Q: What does RPBE//rev-vdW-DF2 give for the reaction Cu(hfac)(cod)* → Cu(hfac)* + cod* on Al-terminated θ-CuAl2(001) precovered with 21.9 Cu per nm² (1.83 nm² cell, cod: 1,5-cyclooctadiene, hfac: hexafluoroacetylacetonate) (remark: the barrier may be far too high, as the path may not begin at the reactant's lowest pose; counts from the reactant's rearranged layer; the top may be too high, as its layer is in a higher form than the reactant's; the layer is metastable; only an estimate, as no saddle converged; it binds differently on the clean surface)?
A: The TS energy shift, covered minus clean surface, gas-referenced is 0.85 eV.

Q: What does PBE0-D3(BJ)//ωB97X-D3(BJ) give for the reactant complex of the gas-phase abstraction W((CH3)3CN)2(N(CH3)2)2 + OH → W(CH3C(CH2)(CH3)N)((CH3)3CN)(N(CH3)2)2 + H2O (doublet state) (remark: not checked against measurements)?
A: The ΔH(298 K) relative to separated reactants is -159.8 kJ mol⁻¹.

Task: estimate the r2SCAN+rVV10 result for the band of the Si-N stretch of NH2 bonded to Si (mixed with the motion of the slab's own bonds; 4 modes per cell) at the reacting site before the step Ru(chd)(CO)3 → Ru(chd)(CO)2* + CO (chd = 1,3-cyclohexadiene) on NH<sub>2</sub>/NH-terminated β-Si<sub>3</sub>N<sub>4</sub>(0001) (6.0 NH<sub>2</sub> nm⁻², 6.0 NH nm⁻²) (in-plane cell area of 1.5 nm²).
Answer: mean internuclear distance r of the bonds taking part in the stretch 1.728 Å and Cartesian interatomic force constant along the bond 20.2 eV/Å²

Q: What does DFT (r2SCAN) give for interstitial H in amorphous In2O3 (in cells of 150 atoms) (Δμ = 0 relative to ½H<sub>2</sub>, E<sub>F</sub> = CBM, sample 6 with 150 atoms) (remark: a learned potential made the glass; not checked against measurements; the trap may ionise in a larger cell)?
A: The energy of formation at the most favourable site as a hydroxyl group with two neighbouring trapped electrons (charge -1) is 0.28 eV.

Task: estimate the optB88-vdW//rev-vdW-DF2 result for the reaction CH3CH(CH3)NH2* → CH3CH(CH3)NH* + H* on Al-terminated Ni2Al3(10-11) (remark: not checked against measurements).
Answer: reaction energy for separately adsorbed reactants and products -1.02 eV

Q: What does DFT (PBEsol) give for S diffusion along the coincidence interface of Rh(111) with N-terminated wurtzite AlN(000-1) (4:3 lattice match, 30° rotation, strains of -0.1% and -0.1% in AlN) (remark: the same calculation in r2SCAN missed its lab check; an idealized interface; may depend on the cell's width)?
A: The ΔE<sub>seg</sub> (reference: most stable solute site in bulk Rh, negative = segregation favored) is -1.64 eV.

Q: What does DFT (r2SCAN) give for interfacial Ni in the Rh(111)/N-TiN(111) coincidence interface (N-terminated TiN) (1 solute per 1.00 nm², 16:13 surface unit cell match, twist angle 13.9°, TiN strain -0.4% and -0.4%) (remark: this method missed its lab check; an idealized interface, with no sites tried inside the TiN; the host has moments that may be an artifact)?
A: The Rice-Wang embrittlement energy per solute atom, signed negative for embrittlers and positive for cohesion enhancers, solute ending up on the TiN fracture surface is 0.13 eV and the ΔW<sub>sep</sub> (solute on the TiN fracture surface) is 0.02 J/m^2.

Q: What does rev-vdW-DF2 give for the band of the O-H stretch of weakly hydrogen-bonded OH bonded to Ga and W (one mode per cell) at the reacting site before the step O-H* + O-WF5* → (O)2WF4* + HF (earlier: WF6 binds at O-H and loses F as HF) on amorphous InGaZnO4 with 6.9 OH per nm² (1.2 nm² cell) (remark: one small patch, and a learned potential made the glass)?
A: The mean internuclear distance r of the bonds taking part in the stretch is 0.982 Å.

Task: estimate the PBEsol at r2SCAN's lattice result for a vacancy of As next to interstitial H in CuAu-I ordered InGaAs2 in P-4m2 (In and Ga in alternate (001) planes (the real alloy is mostly random), charge +2, C2v symmetry, local vibrational mode: the 2nd highest of 3, a bend or wag of H across its bonds to In and In) (remark: the structure may be metastable in r2SCAN).
Answer: harmonic frequency calculated in the 64-atom host supercell with one k-point 659 cm⁻¹

Q: What does hybrid DFT (HSE06) give for monoclinic (P21/c) HfO2 with Ca on 6.25% of the cation sites and Nb on 12.5% of the cation sites (stress-free, one quasi-random Hf26Nb4Ca2O64 cell) (remark: not checked against measurements)?
A: The direction-averaged optical permittivity is 4.38.

Task: estimate the LAK on r2SCAN geometries result for the F-43m phase of BAs with Si-for-As substitution at 6.25% of the As positions (doping level 2.3×10²¹ cm⁻³) (periodic charge-neutral doping, pristine r2SCAN lattice constants, SOC not included) (remark: not checked against measurements).
Answer: ΔE<sub>VBM</sub> (doped minus undoped, host cores aligned) 0.202 eV, valence-band-edge spectral weight after doping 97 %, Si character of the VBM 4.4 %, energy shift of the bottom of the conduction band on doping, with the cores of the host atoms lined up 0.126 eV, conduction-band-edge spectral weight after doping 99 % and fraction of the conduction band edge state on silicon 2.4 %

Q: What does LAK on r2SCAN geometries give for a Zn atom (bonded to 4 O; 3.64 Å from the defect) at an O vacancy with one H 3.4 Å away (charge -1; as H on metal; the missing O was bonded to 1 Ga and 2 Zn; the metals nearest to the vacant site are Zn at 1.6 Å, Zn at 1.7 Å, Zn at 2.1 Å, Zn at 2.2 Å and Zn at 3.3 Å) in amorphous In-Ga-Zn-O (In:Ga:Zn = 1:1:4) (remark: such values missed their lab check; a learned potential made the glass; it may ionize in a larger cell; metals trap two of the electrons, and in HSE06 such forms are almost never as stable as charge +1; includes a lasting rearrangement of the glass)?
A: The ⁶⁷Zn quadrupolar coupling constant C_Q is 20.1 MHz.

Q: What does ωB97M-V//r2SCAN+rVV10 give for the reaction O-Ni(dmamp)* + H2O → O-Ni(OH)* + Hdmamp (co-reactant's ligand exchange; following O-H* + Ni(dmamp)2 → O-Ni(dmamp)* + Hdmamp; the grafted Ni is bonded to one O and one OH of the surface; dmamp = 1-dimethylamino-2-methyl-2-propoxo) on α-cristobalite SiO<sub>2</sub>(101) terminated by 4.9 non-geminal single silanol groups per nm² (A = 1.63 nm² per surface cell) (remark: not checked against measurements; its electronic state is in doubt; the reference surface isn't in its lowest form; the reference surface relaxed to a lower form)?
A: The energy of adsorption before reaction, with negative values for bound states is -0.37 eV, the reaction energy ΔE, separated reactants → separated products is 1.30 eV, the E<sub>rxn</sub> at the most stable site found (separated products vs. separated reactants) is 1.03 eV and the energy of the adsorbed products relative to the separated reactants, before desorption is -0.16 eV.

Task: estimate the r2SCAN molecular dynamics result for the recoil ejection of S from the surface of initially bare monoclinic HfO2(-111), then modified (O replaced by S: 0.8 per nm²) (kick along the outward normal to the S atom, which has 3 S-Hf bonds to the surface and is outermost, 1.31 nm² cell at 0 K, one trajectory after a recoil of 8.819 eV).
Answer: displacement of S along the outward surface normal after 91.91 fs 3.56 Å

Task: estimate the DFT (PBEsol) result for Mg diffusion along the coincidence interface of Rh(111) with Si-terminated 3C-SiC(111) (matched at 4:3 surface cells, rotated by 30°, SiC strained by 0.7% and 0.7%) (remark: the same calculation in r2SCAN missed its lab check; an idealized interface).
Answer: ΔE<sub>sub</sub> of Mg relative to the most stable Mg state there 0.00 eV and relative stability of the Mg_Rh–V_Rh pair (energy above the most stable Mg state there) 1.63 eV

Task: estimate the HSE06 on r2SCAN geometries result for an O atom (bonded to 3 Ga at 1.82 to 2.08 Å) in non-crystalline In-Ga oxide of metal composition In:Ga = 1:5 (sample 6, generated by quenching, no defect introduced) (remark: such values missed their lab check; a learned potential made the glass).
Answer: oxygen-17 quadrupolar coupling C_Q 6.56 MHz

Q: What does ωB97M-V/SMD//B3LYP-D4 give for SiF<sub>3</sub>–N(CH<sub>3</sub>)<sub>2</sub> + H2O (aqueous Si–N cleavage assisted by H<sub>3</sub>PO<sub>4</sub>, SiCN cluster model) (3 additional explicit water molecules, 1 M etchant, associative mechanism) (remark: this method missed its lab check; rough, as its top isn't a saddle; ωB97M-V's Si-N barriers are far below those from measured etch rates)?
A: The ΔG‡ at 25 °C (maximum rise in G from the reactants or any prior minimum) is 62.3 kJ mol⁻¹ and the log10 of the pseudo-first-order Eyring rate constant per bond in s⁻¹ at 25 °C and 1 mol/L etchant is 1.9.

Q: What does HSE06 on r2SCAN geometries give for an H atom (of a hydroxyl; nearest O at 0.987 and 1.75 Å; its O has Zn at 2.09 Å (which has 4 O), In at 2.19 Å (6 O), In at 2.36 Å (6 O)) at interstitial H (charge -1; as a hydroxyl; nearest metals Zn at 2.5 Å, Ga at 2.7 Å, In at 2.7 Å, Zn at 2.7 Å and In at 2.9 Å) in amorphous In-Ga-Zn-O (In:Ga:Zn = 3:1:1) (remark: such values missed their lab check, which had only other elements; a learned potential made the glass; it may ionize in a larger cell; metals trap two of the electrons, and in HSE06 such forms are almost never as stable as charge +1)?
A: The ²H QCC (C_Q) is 0.230 MHz and the EFG asymmetry parameter η is 0.06.

Q: What does r2SCAN-D4/SMD//B3LYP-D4 give for the reaction of neutral HF with SiF<sub>3</sub>-CH<sub>2</sub>F in water that breaks the Si-C bond (cluster model of an as-made or post-plasma low-k film) (3 additional explicit water molecules, 1 M etchant, associative mechanism) (remark: this method missed its lab check)?
A: The maximum Gibbs energy rise from the reactants or any on- or off-path minimum to a later transition state at 25 °C is 117.4 kJ mol⁻¹ and the log10 of the pseudo-first-order Eyring rate constant per bond in s⁻¹ at 25 °C and 1 mol/L etchant is -7.8.

Q: What does RPBE//rev-vdW-DF2 give for the reaction Rh(C2H4)2(Cp)* → Rh(C2H4)2* + (Cp)* on Rh(111) precovered with 5.1 O per nm² (in-plane cell area 1.57 nm²) (remark: only an estimate, as no saddle converged)?
A: The forward activation barrier from the adsorbed reactant is 1.52 eV.

Task: estimate the DFT (r2SCAN) result for an O atom (neighbours Ga at 1.80 Å (which has 4 O), Ga at 1.86 Å (4 O), In at 2.22 Å (5 O)) in non-crystalline In-Ga oxide of metal composition In:Ga = 1:2 (sample 8, generated by quenching, no defect introduced) (remark: not checked against measurements; a learned potential made the glass).
Answer: initial-state O 1s core-level shift (CLS) from the mean O binding energy in the defect-free film -0.22 eV

Task: estimate the r2SCAN+rVV10 result for the reaction Ge-O + HCl → Ge-Cl + H-O of one molecule with one Ge-O bond in GeO<sub>2</sub> with an amorphous structure (TS structure for a 1.75 Å scissile bond chosen as representative, where the attacked germanium has 4 O ligands and the leaving oxygen binds 2 Ge at 126° to the bond) (remark: a learned potential made the glass; the highest of 2 saddles).
Answer: net charge on the attacked Ge by Bader partitioning 2.46 e, Bader effective charge of the departing O atom -1.23 e, Bader charge on the Cl atom of the molecule -0.58 e and AIM charge on the hydrogen atom being transferred 0.59 e

Task: estimate the hybrid DFT (HSE06) result for a Ga dangling bond (backed by three N) near the interface of SiO2 on the polar faces of GaN (0.7 Å into the GaN from interface 1, the Ga face, (0001), of GaN against SiO2, total charge 0, reaction: among the atoms of Ga-H + H′2, a step that breaks Ga-O, Ga-H and H-H and forms Ga-H and H-H) (remark: one path at one site in one model; a more direct path may be much lower; the products have a lower arrangement; not checked against measurements).
Answer: energy of the transition state relative to the final state 0.30 eV

Task: estimate the DFT (r2SCAN) result for an O atom (bonded to 3 In and 1 Zn; 3.64 Å from the defect) at interstitial H (charge +1; as a hydroxyl; nearest metals Zn at 2.3 Å, In at 2.4 Å, In at 2.4 Å, In at 2.6 Å and In at 3.7 Å) in non-crystalline In-Zn oxide of metal composition In:Zn = 5:1 (remark: such values missed their lab check; a learned potential made the glass).
Answer: oxygen-17 quadrupolar coupling C_Q 2.75 MHz and EFG asymmetry parameter η 0.71

Q: What does DD-PBE0 on HSE06 geometries give for an Al–Al defect pair (Al<sub>Si</sub>–Al<sub>Si</sub>) in 4H-silicon carbide (4H polytype, charge 0, spin 1, on the quasi-cubic site of Si and the quasi-cubic site of Si, about Cs symmetry, nucleus: C with 3 Si at 1.86 Å and 1 Al at 1.97 Å, 3.26 Å from the atom with the most spin, mean of 2 alike) (remark: the ground state is unsure; probably depends on the cell's size)?
A: The carbon-13 contact hyperfine coupling is 1.95 MHz, the b(¹³C) (where A∥ = a + 2b) is 2.90 MHz and the spin density integrated over the atom's Voronoi cell is 0.077 electrons.

Task: estimate the r2SCAN+rVV10//rev-vdW-DF2 result for SiCl<sub>3</sub>I(ads) → SiCl<sub>3</sub>(ads) + I(ads) on C54-TiSi<sub>2</sub>(131) (Si/Ti termination, a < b < c) (remark: not checked against measurements; an adsorbate has partly split).
Answer: reaction energy for separately adsorbed reactants and products -1.39 eV

Task: estimate the PBE0-D3(BJ)//ωB97X-D3(BJ) result for gaseous Mo(CO)5 (name: pentacarbonylmolybdenum).
Answer: adiabatic electron affinity 2.00 eV

Q: What does hybrid DFT (HSE06) give for interstitial Zn near the interface of amorphous HfO2 on amorphous InGaZn4O7 (3.9 Å into the amorphous InGaZn4O7 from interface 2, bonded to 4 O at charge +2) (remark: one site in one model; the defect moves or rebonds away from this site)?
A: The integrated spin density in charge state +2 is 0.00 μB, the nearest-neighbor distance of the Zn atom, to O, charge state +2 is 1.879 Å and the IAO charge of the Zn atom, charge state +2 is 1.47 e.

Task: estimate the ωB97M-V//ωB97X-D3(BJ) result for a ligand-exchange intermediate for Ti(CH<sub>3</sub>)Cl<sub>3</sub>(g) + Al(C<sub>2</sub>H<sub>5</sub>)<sub>3</sub>(g) → Ti(C<sub>2</sub>H<sub>5</sub>)Cl<sub>3</sub>(g) + Al(C<sub>2</sub>H<sub>5</sub>)<sub>2</sub>(CH<sub>3</sub>)(g) (spin singlet, original and newly formed bonds coexisting) (remark: not checked against measurements).
Answer: ΔH(298 K) relative to separated reactants -25.6 kJ mol⁻¹

Q: What does r2SCAN-D4//ωB97X-D3(BJ) give for the gas-phase abstraction Si(CH3)3(N(CH3)2) + F → Si(CH2)(CH3)2(N(CH3)2) + HF?
A: The ΔH<sub>r</sub>(T = 298 K) is -152.0 kJ mol⁻¹.

Q: What does hybrid DFT (HSE06) give for O_i point defect near the interface of a-ZrO<sub>2</sub> on a-Al<sub>2</sub>O<sub>3</sub> (depth 2.7 Å in a-ZrO<sub>2</sub> from interface 1, q = +2: 1 Al and 1 O neighbours, q = -2: 3 Al neighbours, E<sub>F</sub> = E<sub>VBM</sub>(a-ZrO<sub>2</sub>), referenced to gas-phase O<sub>2</sub>) (remark: one site in one model; the defect moves or rebonds away from this site; not checked against measurements)?
A: The defect formation energy in charge state 0 is 0.92 eV.

Task: estimate the RPBE result for Mn diffusion in bulk hcp Ru (remark: the same calculation in r2SCAN missed its lab check).
Answer: activation energy for diffusion (including any defect formation energy) 4.63 eV